{"compound": "amorphous HfO2 with 6.7 OH/nm²", "system": "reaction [C6H6N]* + GaCl3 → Cl* + [C6H6N]GaCl2 at a full inhibitor layer of aniline (bound by aniline + OH* → C6H6N* + H2O; 4.2 per nm²), less one molecule per cell,, 1.19 nm² cell, gas at 10 Pa", "method": "transition-state theory on optB88-vdW//r2SCAN+rVV10", "remark": "not checked against measurements; from a constrained structure, not a true saddle; one patch of a glass that a learned potential made; with estimated vibrations", "log10 of the rate constant from the adsorbed state in s⁻¹ at 250 °C": 7.5}